Formula	Symmetry	Functional	Result
ZnCoF₆	R-3, #148	r²SCAN+U	EFG Vzz (Zn) -0.70 ×10²¹ V/m²; EFG asymmetry parameter η at the Zn site 0.00; Zn quadrupolar coupling magnitude 2.06 MHz; highest-frequency Zn NQR line 0.618 MHz; EFG Vzz (Co) 14.0 ×10²¹ V/m²; EFG asymmetry parameter η at the Co site 0.00
Ag7ZnF12	R-3	r2SCAN	EFG Vzz (Zn) 0.53 ×10²¹ V/m²; EFG asymmetry parameter η at the Zn site 0.00; Zn quadrupolar coupling magnitude 1.57 MHz; highest-frequency Zn NQR line 0.472 MHz
Sr₃Mg₂Zn₉	Immm, #71	r2SCAN	EFG Vzz (Mg) 0.61 ×10²¹ V/m²; EFG asymmetry parameter η at the Mg site 0.49; Mg quadrupolar coupling magnitude 2.92 MHz; highest-frequency Mg NQR line 0.839 MHz
SrRh₂SiAs	I4mm, #107	r2SCAN	EFG Vzz (Sr) -3.10 ×10²¹ V/m²; EFG asymmetry parameter η at the Sr site 0.00; Sr quadrupolar coupling magnitude 22.9 MHz; highest-frequency Sr NQR line 3.81 MHz; EFG Vzz (Rh) -1.71 ×10²¹ V/m²; EFG asymmetry parameter η at the Rh site 0.88
IrAsSe	P2₁3, #198	r2SCAN	EFG Vzz (As) 25.1 ×10²¹ V/m²; EFG asymmetry parameter η at the As site 0.00; As quadrupolar coupling magnitude 189 MHz; highest-frequency As NQR line 94.3 MHz; EFG Vzz (Se) 10.1 ×10²¹ V/m²; EFG asymmetry parameter η at the Se site 0.00
Sr₂Rh₂Sn	C2/c, #15	r2SCAN	EFG Vzz (Sr) 7.35 ×10²¹ V/m²; EFG asymmetry parameter η at the Sr site 0.94; Sr quadrupolar coupling magnitude 54.2 MHz; highest-frequency Sr NQR line 8.35 MHz; EFG Vzz (Rh) -3.78 ×10²¹ V/m²; EFG asymmetry parameter η at the Rh site 0.37
LaMgCu₂Zn₂	P-3m1, #164	r2SCAN	EFG Vzz (La) -7.53 ×10²¹ V/m²; EFG asymmetry parameter η at the La site 0.00; La quadrupolar coupling magnitude 37.5 MHz; highest-frequency La NQR line 8.03 MHz; EFG Vzz (Mg) 0.53 ×10²¹ V/m²; EFG asymmetry parameter η at the Mg site 0.00
LaYPd₂	Amm2, #38	r2SCAN	EFG Vzz (La) -4.70 ×10²¹ V/m²; EFG asymmetry parameter η at the La site 0.58; La quadrupolar coupling magnitude 23.4 MHz; highest-frequency La NQR line 4.84 MHz; EFG Vzz (Y) 1.47 ×10²¹ V/m²; EFG asymmetry parameter η at the Y site 0.22
CsAgSrBr₄	P2₁/m, #11	r²SCAN+rVV10	EFG Vzz (Cs) -5.68 ×10²¹ V/m²; EFG asymmetry parameter η at the Cs site 0.08; Cs quadrupolar coupling magnitude 0.471 MHz; highest-frequency Cs NQR line 0.101 MHz; EFG Vzz (Ag) -3.21 ×10²¹ V/m²; EFG asymmetry parameter η at the Ag site 0.49
1H-CaAlSi	P-6m2, #187	r2SCAN	EFG Vzz (Ca) 0.67 ×10²¹ V/m²; EFG asymmetry parameter η at the Ca site 0.00; Ca quadrupolar coupling magnitude 0.660 MHz; highest-frequency Ca NQR line 0.141 MHz; EFG Vzz (Al) 1.01 ×10²¹ V/m²; EFG asymmetry parameter η at the Al site 0.00
LaMgPd₄Zn₂	R-3m, #166	r2SCAN	EFG Vzz (La) -14.8 ×10²¹ V/m²; EFG asymmetry parameter η at the La site 0.00; La quadrupolar coupling magnitude 73.9 MHz; highest-frequency La NQR line 15.8 MHz; EFG Vzz (Mg) -0.11 ×10²¹ V/m²; EFG asymmetry parameter η at the Mg site 0.00
La4Ni3RuSi4	P-4m2	r2SCAN	EFG Vzz (Ru) -7.56 ×10²¹ V/m²; EFG asymmetry parameter η at the Ru site 0.00; Ru quadrupolar coupling magnitude 84.1 MHz; highest-frequency Ru NQR line 25.2 MHz